First-principles data

RPBE on r2SCAN geometries run on (001) face of monoclinic HfO2, reconstructed while bare and then modified by replacing O with 2 F at 11.4 per nm², recoil ejection of HfF from the surface, collective outward-normal kick to HfF including bridging ligands, 2 Hf-O, 4 Hf-F and 1 F-Hf surface bonds, Hf 1.22 Å below the highest atom, 1.06 nm² cell, 0 K (remark: not checked against measurements) finished: single-point removal energy of neutral HfF with no geometry optimization = 19.24 eV
r2SCAN+rVV10 run on CO adsorbed on hydroxylated α-Al2O3(0001), with 5.1 terminal OH and 5.1 bridging OH per nm², adsorbed as the whole molecule, 0.73 per square nanometre finished: closest-contact distance between adsorbate C and surface H atoms not bonded to each other = 1.94 Å, largest Δd(C-O) on adsorption = 0.000 Å
HISS run on V_O defect in the interface region of Al2O3 on GaN(0001), 2.9 Å into the amorphous Al2O3 from interface 2, the N face, (000-1), of GaN against Al2O3, total charge +1, reaction: H in the O vacancy → the vacancy + H on a nearby anion (remark: one path at one site in one model; the products have a lower arrangement; not checked against measurements) finished: back-reaction barrier, Eb,rev = 0.62 eV, energy of reaction (final minus initial state) = 2.02 eV
HISS run on fluorine-on-oxygen substitutional defect in InGaZnO4 (amorphous, low density, 4.75 g/cm³), O site with d(O–Ga) = 1.88 Å, d(O–Zn) = 2.01 Å and d(O–In) = 2.26, 2.45 Å in the defect-free cell, εF at CBM, μ = ½E(F2) and ½E(O2) (remark: a learned potential made the glass; not checked against measurements; one site in one model; includes a lasting rearrangement of the glass) finished: defect formation energy, q = +1 = -0.67 eV
HSE06 on r2SCAN geometries run on amorphous In-Ga oxide (In:Ga = 3:1), In atom (bonded to 5 O at 2.09 to 2.23 Å), defect-free, quenched sample 6 (remark: such values missed their lab check, which had only other elements; a learned potential made the glass) finished: C_Q (e²qQ/h) of ¹¹⁵In = 182 MHz
harmonic transition-state theory on rev-vdW-DF2 run on *HCHO → *HCO + *H on Ru(0001) predosed with oxygen to 11.8 atoms nm⁻², surface cell area 1.02 nm² (remark: this method missed its lab check on clean surfaces' barriers; the barrier may be too high, as the path starts above the reactants' lowest state) finished: lg(k_fwd/s⁻¹) at 200 °C = 8.0, lg(k_fwd/s⁻¹) at 300 °C = 9.0, lg(k_fwd/s⁻¹) at 400 °C = 9.7, log10 of the site-normalized backward rate constant in s⁻¹ at unit coverages, 300 °C = 7.3
r²SCAN run on palladium silicide (Pd2Si) [#189], tantalum interstitial finished: q_Bader(Ta) = 1.32 e, atomic magnetic moment of tantalum = 0 Bohr magnetons, relaxation volume = 21.0 Å3, minimum Ta-Pd distance = 2.51 Å, minimum Ta-Si distance = 2.58 Å
r2SCAN+rVV10 run on Si(100)-2×1 fully terminated by H–Si–Si–H dimers, reaction Si-H* + Mg(EtCp)2 → Si-Mg(EtCp)* + EtCpH (ligand exchange on a hydrogen-ended surface), 1.18 nm² supercell (remark: not checked against measurements) finished: Ea (from the adsorbed state) = 1.31 eV, E(TS) − E(separated reactants) = 0.60 eV, ΔE‡_rev (adsorbed products → TS) = 0.61 eV, overall activation energy (maximum energy increase from any state to any later state, including desorption) = 1.31 eV
r2SCAN+rVV10 on rescaled rev-vdW-DF2 geometries run on F_Al in NiAl(100) (Al termination, depth 5.7 Å), F displaced from the lattice site after relaxation (remark: the same calculation in rev-vdW-DF2 missed its lab check on pure metals; the clean slab may be magnetic) finished: F_Al defect formation energy with chemical potentials fixed by gas-phase HF minus ½ H2 for F and the elemental solid for Al = 3.90 eV
optB88-vdW//rev-vdW-DF2 run on the reaction AlI3* → AlI2* + I* on Al-terminated θ-CuAl2(001) precovered with 2.2 acac per nm², 1.83 nm² cell, acac: acetylacetonate (remark: the same calculation in rev-vdW-DF2 missed its lab check on clean surfaces' barriers; the layer has a lower arrangement that the search missed; the surface itself rearranges; the layer rearranges into a higher form than its reference, and a lower one may exist; the clean surface's cell may differ in width; the clean surface's value is doubtful) finished: difference in gas-referenced transition-state energy between the covered and clean surfaces (covered − clean) = 0.81 eV
HSE06 run on tetragonal germanium dioxide, iron replacing germanium, overall spin moment 3 μB when the defect charge is +1, 2 μB when it is 0 finished: generalised configuration coordinate offset ΔQ between the +1 and 0 charge states = 1.00 amu^½ Å, largest shift in atomic position between the relaxed +1 and 0 charge states = 0.05 Å
harmonic transition-state theory on r2SCAN+rVV10//rev-vdW-DF2 run on the reaction Ni(CO)4* → Ni(CO)3* + CO* on Ni/Si-terminated NiSi(111) precovered with 7.8 Ni per nm², 1.16 nm² cell (remark: the same calculation in rev-vdW-DF2 missed its lab check on clean surfaces' barriers; the saddle is mainly another motion than the bond's breaking; may be too fast, as any rise to the separated fragments isn't counted) finished: log10 of the reactive sticking coefficient at 300 °C = 0.0
DD-PBE0 on HSE06 geometries run on monoclinic zirconia [#14], gallium replacing zirconium adjacent to germanium replacing zirconium, charge 0, spin 1/2, about C1 symmetry, nucleus: Zr with 7 O at 2.07 to 2.24 Å, 3.89 Å from the atom with the most spin (remark: a lower, rearranged state exists; the isotropic part lacks core polarization) finished: ⁹¹Zr anisotropic hyperfine coupling constant b (A∥ = a + 2b) = -1.20 MHz
DD-r2SCAN + one-dimensional multiphonon theory with HSE06 coupling run on rutile (titanium dioxide), aluminum replacing titanium, overall spin moment 2 μB when the defect charge is +1, 1 μB when it is 0 (remark: the carrier changes its orbital on the way; depends on the cell's size; the host also self-traps holes; from an extrapolated curve; such values missed their lab check badly, and real capture can be far faster) finished: direct nonradiative multiphonon hole capture cross section at T = 300 K, initial charge state 0 = 3e-16 cm²
RPBE ΔSCF on r2SCAN+rVV10 geometries run on Mo(110), with half a layer of O in threefold hollows (2×1), surface Mo atom (bonded to O and 10 Mo, and to F and Cl of the adsorbate; 1.1 Å below the adsorbate-free surface's top heavy atom; one of 2 alike) beside reacted ClF3 (split into Cl (on Mo) and 3 × F (on Mo)), coverage 0.89 per nm² (remark: its lab check passed, but had no case like this; other products may be lower) finished: Mo 3d5/2 BE (vs. EF, one-point calibration to experiment) = 228.30 eV, Mo 3d5/2 core-level shift with respect to the substrate line = 0.40 eV
LAK on r2SCAN geometries run on amorphous In-Ga-O with In:Ga = 1:1, In atom (bonded to 6 O; 3.74 Å from the defect) at an O vacancy (charge 0; the missing O was bonded to 3 In and 1 Ga; nearest metals In at 1.6 Å, In at 2.0 Å, Ga at 2.4 Å, In at 2.4 Å and In at 3.7 Å) (remark: such values missed their lab check, which had only other elements; a learned potential made the glass) finished: C_Q (e²qQ/h) of ¹¹⁵In = 323 MHz
PBEsol ΔSCF on r2SCAN+rVV10 geometries run on GaN(10-10) (clean surface), F atom (in F5W; bonded to W, and to Ga of the surface) of the adsorbed product of the step WF6 → WF5* + F*, adsorbed at an areal density of 1.01/nm² (remark: not checked against measurements; the product may have lower forms) finished: EB(F 1s) − EB(F 1s, F bonded to W in WF6 gas) = -2.54 eV
rev-vdW-DF2 run on reaction Ti(N(CH3)2)2Cl2* → Ti(N(CH3)2)Cl2* + N(CH3)2* on Al-terminated γ-TiAl(110) precovered with 6.6 H per nm², surface cell area 1.37 nm² (remark: this method missed its lab check on clean surfaces' barriers; counts from the reactant's rearranged layer) finished: ETS relative to the gas-phase reactant = -1.79 eV, difference in gas-referenced transition-state energy between the covered and clean surfaces (covered − clean) = -0.13 eV
harmonic transition-state theory on RPBE//rev-vdW-DF2 run on reaction Ir(CH2CHCHCH2)(Cp)* → Ir(Cp)* + CH2CHCHCH2* on Ir(111) precovered with 1.9 (Cp) per nm², surface cell area 1.61 nm² (remark: the layer has a lower arrangement that the search missed; DFT didn't follow the whole path; may be too fast, as any rise to the separated fragments isn't counted; the reactant is unbound in this method, so this means little) finished: lg(k_fwd/s⁻¹) at 200 °C = -7.3, lg(k_fwd/s⁻¹) at 300 °C = -3.6, lg(k_fwd/s⁻¹) at 400 °C = -1.0
DD-r2SCAN run on sinoite (disilicon dinitride oxide), scandium replacing silicon, overall spin moment 1 μB when the defect charge is 0, 0 μB when it is -1 (remark: such values missed their lab check) finished: PL band width W(0 K) for electron capture by the 0 state = 0.66 eV
rev-vdW-DF2 run on the reaction SiH2Cl2* → SiHCl2* + H* on Si-terminated CoSi2(111) precovered with 0.7 iPr-dad per nm², 1.49 nm² cell, iPr-dad: 1,4-diisopropyl-1,4-diazabutadiene (remark: this method missed its lab check on clean surfaces' barriers; the saddle is mainly another motion than the bond's breaking) finished: transition-state energy relative to the adsorbed reactant = 0.36 eV, Ea,rev (from separately adsorbed products) = 1.53 eV, ETS relative to the gas-phase reactant = -0.08 eV
CCSD(T)//ωB97X-D3(BJ) run on the gas-phase protolysis SiH(CH3)(OCH3)2 + CH3OH → SiH(OCH3)3 + CH4 finished: ΔH of reaction at 298 K = -117.1 kJ/mol
HSE06 run on OH-containing Si_3≡Si dangling-bond site near the Al2O3/Si(001) interface, d = 0.6 Å into Si, interface 2: lower Si(001)/Al2O3 (remark: one site in one model; its depth differs with its charge) finished: net spin moment, q = 0 = 0.00 Bohr magnetons
r2SCAN+rVV10 run on single Cl atom on a freestanding h-BN monolayer with one N vacancy, landed from the upper face, relaxed defect lacking up-down symmetry finished: vertical height above the monolayer's mid-plane = 2.20 Å, QTAIM charge of Cl = -0.74 e, magnetic moment on Cl within the projector augmented-wave sphere = 0.00 Bohr magnetons, nearest-neighbour Cl(guest)–B(sheet) separation = 1.81 Å, maximum atomic displacement in the sheet = 0.88 Å, M_tot (spin) = 0.00 Bohr magnetons